formula	space group	system	theory	remark	surface energy [J/m2]
NiCuTe	P4/nmm	(001) surface, 11.5 Å film	HSE03	doubtful: it includes the strain energy of another functional's geometry	0.4
BaSrAgBi intermetallic	#216	(110) surface plane, 8.6 Å thick	r2SCAN+SOC	doubtful: it includes the strain energy of another functional's geometry	0.5
lanthanum platinum silicide La2PtSi2	#12	(010) surface plane, 8.6 Å thick	TM	doubtful: it includes the strain energy of another functional's geometry	1.5
BaZn2Al5 intermetallic	#71	(100) surface plane, 6.3 Å thick	PET-MAD-S 1.6 (machine-learned potential)	-	0.7
niobium iron germanide NbFeGe	#62	(010) surface plane, 7.6 Å thick	HSE12s	doubtful: it includes the strain energy of another functional's geometry	-0.8
Pb3Sn2S4Se	#107	(100) surface plane, 8.3 Å thick	PET-OMat-S (machine-learned potential)	-	0.2
ScSbO4	#14	(001) surface plane, 13.2 Å thick	SCAN+rVV10	doubtful: it includes the strain energy of another functional's geometry	1.8
Sr2Au intermetallic	#58	(001) surface plane, 4.5 Å thick	MS-PBEl	doubtful: it includes the strain energy of another functional's geometry	0.5
calcium lanthanum selenide CaLaSe2	#141	(001) surface plane, 8.9 Å thick	DFT-PBEsol	-	0.5
Y4AgZn	P4/mmm	(110) surface, 10.0 Å film	DFT-HSE06	doubtful: it includes the strain energy of another functional's geometry	1.0
Zr3Au intermetallic	#123	(110) surface plane, 11.3 Å thick	DFT-PBEsol	-	1.8
TaPt	Pmma	(001) surface, 9.9 Å film	DFT-PBEsol	-	2.6
Nb5Ru3 intermetallic	#123	(110) surface plane, 11.2 Å thick	DFT-HSE06	doubtful: it includes the strain energy of another functional's geometry	2.3
Rh5Pt3 intermetallic	#123	(110) surface plane, 3.8 Å thick	DFT-HSE06	doubtful: it includes the strain energy of another functional's geometry	2.4
MoIr8	I4/mmm	(100) surface, 12.2 Å film	PET-MAD-S 1.6 (machine-learned potential)	-	3.1
MgCdSSe	P4/mmm	(110) surface, 10.9 Å film	DFT-HSE06	-	0.2
Y3Pt2AgIn3 intermetallic	#189	(10-10) surface plane, 20.0 Å thick	DFT-HSE06	doubtful: it includes the strain energy of another functional's geometry	1.4
Ti3Pt3Ge2Si	#44	(100) surface plane, 6.2 Å thick	TM	doubtful: it includes the strain energy of another functional's geometry	2.3
Ta3Ru4Al intermetallic	#166	(11-20) surface plane, 10.9 Å thick	DFT-PBEsol	-	2.4
hafnium nickel telluride HfNi2Te3	#12	(001) surface plane, 14.2 Å thick	r2SCAN+rVV10	-	0.6
osmium bismuth selenide OsBiSe	#14	(010) surface plane, 9.6 Å thick	WC	doubtful: it includes the strain energy of another functional's geometry	1.1
aluminum selenide Al5Se8	#216	(001) surface plane, 15.6 Å thick	PBEsol+D3	doubtful: it includes the strain energy of another functional's geometry	0.4
rubidium sodium nickel oxide RbNa2NiO2	#139	(100) surface plane, 9.3 Å thick	r2SCAN+rVV10	doubtful: it includes the strain energy of another functional's geometry	0.4
PbClBr	#62	(110) surface plane, 7.8 Å thick	BLYP	doubtful: it includes the strain energy of another functional's geometry	0.0
tantalum vanadium oxide Ta2VO6	#12	(010) surface plane, 7.4 Å thick	DFT-HSE06	-	1.0
silver niobium selenide AgNbSe3	#63	(100) surface plane, 5.2 Å thick	DFT-PBEsol	-	1.0
zirconium ruthenium oxide Zr3RuO	#63	(110) surface plane, 6.3 Å thick	HSE12	doubtful: it includes the strain energy of another functional's geometry	1.9
PdAu2Al6	Immm	(100) surface, 8.5 Å film	r2SCAN+SOC	-	1.4
nickel gallium phosphide Ni7GaP2	#139	(100) surface plane, 7.2 Å thick	DFT-HSE06	doubtful: it includes the strain energy of another functional's geometry	1.7
YTi2Ru3 intermetallic	#123	(110) surface plane, 8.8 Å thick	DFT-r2SCAN	-	2.1
CaAg2In intermetallic	#194	(10-10) surface plane, 12.3 Å thick	SevenNet-l3i5 (machine-learned potential)	-	0.7
YCu2Zn intermetallic	#62	(100) surface plane, 10.2 Å thick	DFT-PBEsol	-	1.5